At the DFT-PBEsol level, ordered MgYRh$_2$Sn$_{1.5}$Si$_{0.5}$ (space group No. 8) shows a density of states within about 0.4 eV of the Fermi energy of 0.486 states/eV per atom and an energy relative to the composition-weighted average of MgYRh$_2$Sn$_2$ and MgYRh$_2$Si$_2$ in their P$\bar{3}$m1 forms of 0.681 meV per atom.
At the hybrid DFT (HSE06) level, F$_7$FrTl$_2$ (space group No. 65) shows a calculated largest gap near E$_F$ of 3.749 eV and a calculated energy of the lowest unoccupied state relative to the highest occupied state of 3.749 eV.
At the DFT (r2SCAN) level, the (010) surface plane of ordered InCl$_{0.6}$I$_{0.4}$ (space group No. 12) (9.5 Å slab) shows an ionization potential (IP) of 5.31 eV.
At the BEEF-vdW level, the (100) surface of ScCuSe2 (space group C2/m) (12.5 Å film) shows an ionization potential (IP) of 5.03 eV.
According to DFT (r2SCAN), Ca8Bi3AsO2 (space group Amm2) has a harmonic mean of the directional hole effective masses of 0.260 m_e and an energy relative to the composition-weighted average of Ca$_4$Bi$_2$O and Ca$_4$As$_2$O in their I4/mmm forms of 5.702 meV per atom.
According to HSEsol, AuMg$_8$P$_8$Pd$_{19}$ (space group No. 139) has a density of states within about 0.4 eV of the Fermi energy of 0.166 states/eV per atom.
According to HISS, the (10-10) surface of Zr3Ir2RhGa3 (space group P-62m) (6.2 Å film) (remark: doubtful: it includes the strain energy of another functional's geometry) has a surface energy per unit area of 2.39 J m⁻².
At the r2SCAN+rVV10 level, the (11$\bar{2}$0) surface plane of Bi$_2$Li$_4$Sr (space group No. 166) (9.5 Å slab) shows an EA of 2.84 eV.
At the vdW-DF-cx level, the (10-10) surface of hexagonal BaBr2 (space group P-62m) (14.6 Å film) shows a calculated band gap E$_g$ of 4.26 eV.
According to DFT (r2SCAN), Sb substituting for Se in CuIn2AsSe2 (space group #119) (1 in every 10 substituted) has a cell parameter a of 4.220 angstrom, a unit-cell parameter c of 17.70 angstrom, an average of the 4 shortest interatomic distances from the doping site of 2.655 angstrom and a volumetric strain based on volume per atom of 1.401 %.
At the PET-MAD-S 1.6 (machine-learned potential) level, InPoRb (space group No. 63) shows a mean atomic volume of 41.6 Å³ per atom.
At the DFT (r2SCAN) level, Co$_3$Si$_5$Zr$_2$ (space group No. 15) shows a cell parameter a of 11.97 angstrom, a lattice parameter b of 9.330 angstrom and a unit-cell parameter c of 5.463 angstrom.
At the DFT-PBEsol level, Au$_2$V$_3$ (space group No. 139) shows a c$_{33}$ of 239.5 GPa, a c$_{44}$ of 63.31 GPa, a ν$_H$ of 0.365, a longitudinal wave velocity of the polycrystalline aggregate of 4.670 km s⁻¹, an aggregate shear-wave velocity V$_S$ of 2.156 km s⁻¹ and a θ$_D$ from elastic constants of 296.4 K.
According to hybrid DFT (HSE06), B$_4$HfNb$_2$ (space group No. 71) has a density of states within about 0.4 eV of the Fermi energy of 0.143 states/eV per atom.
According to PET-OMat-S (machine-learned potential), ordered Hf$_{0.5}$Zr$_{0.5}$Sb$_{0.5}$As$_{0.5}$ (space group No. 187) has a mean atomic volume of 22.3 Å³ per atom.
At the r2SCAN+SOC level, the (100) surface plane of orthorhombic P$_2$W (9.5 Å slab) (remark: doubtful: it includes the strain energy of another functional's geometry) shows a surface energy per unit area of 2.53 J m⁻².
According to HSE03, the (010) surface plane of ordered Rb$_{0.2}$Na$_{0.8}$I (space group No. 12) (4.6 Å slab) has a calculated lowest direct bandgap of 4.269 eV.
According to DFT-PBEsol, Y3Ag2Al (space group P4/mmm) has a density of states within about 0.4 eV of the Fermi energy of 0.767 states/eV per atom.
At the DFT (LDA) level, Al$_{10}$AuCuNi$_4$ (space group No. 5) (remark: doubtful: it includes the strain energy of another functional's geometry) shows an energy relative to the composition-weighted average of Ni$_2$CuAl$_5$ and Ni$_2$AuAl$_5$ in their P2 forms of -1.580 meV per atom.
According to DFT (r2SCAN), a Sn$_{Bi}$ center in BiS$_2$Sc$_4$ (space group No. 11) (1 out of 4) has an energy of substitution of 0.03 eV.
At the TM level, the (110) surface plane of MoO$_4$Zr (space group No. 141) (8.8 Å slab) shows an EA of 2.96 eV.
According to BEEF-vdW, the (010) surface plane of MgO$_3$Zn$_2$ (space group No. 9) (14.5 Å slab) (remark: doubtful: it includes the strain energy of another functional's geometry) has a surface energy per unit area of 1.22 J m⁻².
According to TM, a neutral Ti-on-Ir antisite in HfTiIr4Zn2 (space group P4/mmm) (32-atom cell) has a density of states within about 0.4 eV of the Fermi energy of 0.349 states/eV per atom.
According to hybrid DFT (HSE06), CaS$_5$Sn$_2$ (space group No. 2) has a cell parameter a of 6.904 angstrom, a lattice parameter b of 7.137 angstrom, a unit-cell parameter c of 9.049 angstrom, a ρ$_{calc}$ of 3.704 g/cm³, an average nearest-neighbor distance ⟨d$_{NN}$⟩ of 2.469 angstrom and a minimum atomic pair distance r$_{min}$ of 2.379 angstrom.
At the PBEsol+D3(BJ) level, Ba4Cd2AsP3 (space group Cm) (remark: doubtful: it includes the strain energy of another functional's geometry) shows an energy relative to the composition-weighted average of Ba$_2$CdAs$_2$ and Ba$_2$CdP$_2$ in their Ibam forms of 1.522 meV per atom.
According to PBEsol+DMFT, the (110) surface plane of FeTa$_5$ (space group No. 123) (4.5 Å slab) has a highest long-lived on-site d-electron moment in the paramagnetic (PM) phase of 0.334 μB, a largest instantaneous d-shell moment m$_{inst}$ of 1.794 μB and an effective mass enhancement of 1.084.
According to mBEEF, a sheet of LiAlP2S6 (space group C2/c) (2 layers) has an ionization potential (IP) of 6.99 eV.
At the PBEsol+DMFT level, BiNi$_2$P$_2$Sb (space group No. 4) shows a highest long-lived on-site d-electron moment in the paramagnetic (PM) phase of 0.032 μB, a largest instantaneous d-shell moment m$_{inst}$ of 1.019 μB and an effective mass enhancement of 1.101.
According to DFT (r2SCAN), a neutral V$_{Se}$ center (site 2 of 9) in ordered PtS$_{0.2}$Se$_{1.8}$ (space group No. 156) (calculated in a cell of 60 atoms) has a density of states within about 0.4 eV of the Fermi energy of 0.220 states/eV per atom.
According to hybrid DFT (HSE06), a film with its surfaces parallel to the (010) planes of AgW$_5$ (film thickness ~14 Å, {100}-oriented with respect to the parent cubic axes, Re in place of the outermost W) has a vacuum work function of 4.34 eV.
According to PET-MAD-S 1.6+D3(BJ) (machine-learned potential), the (10-10) surface of Ga6P5As (space group P31m) (11.6 Å film) has a surface energy per unit area of 0.94 J m⁻².
At the DFT (r2SCAN) level, the (11-20) surface of NiAl5 (space group P-3m1) (5.6 Å film) shows a density of states within about 0.2 eV of the Fermi energy of 0.426 states/eV per atom.